Calculated properties

Task: estimate the r2SCAN result for a bismuth-on-tellurium substitution in a sheet of Ga2S2Te (site fraction 1/12).
Answer: lattice constant a 3.650 Å, height between the outermost atoms 6.707 Å, mean distance from the doped site to its 6 nearest neighbours 3.185 Å and change in area per atom -0.638 %

Task: estimate the r2SCAN result for a phosphorus-on-selenium substitution in wurtzite magnesium selenide [P6_3mc, hexagonal] (site fraction 1/24).
Answer: lattice constant a 4.235 Å, lattice constant c 6.768 Å, mean distance from the doped site to its 4 nearest neighbours 2.570 Å and change in volume per atom -0.072 %

Task: estimate the r2SCAN result for Sn3P4 [R-3m, rhombohedral].
Answer: lattice constant a 4.100 Å and lattice constant c 35.08 Å

Q: What does HSE06 give for BiAsS3 [Pnma, orthorhombic]?
A: The lattice constant a is 10.21 Å, the lattice constant b is 3.763 Å, the lattice constant c is 13.26 Å, the density is 4.958 g/cm³, the mean distance to the nearest neighbour is 2.424 Å and the shortest distance between two atoms is 2.272 Å.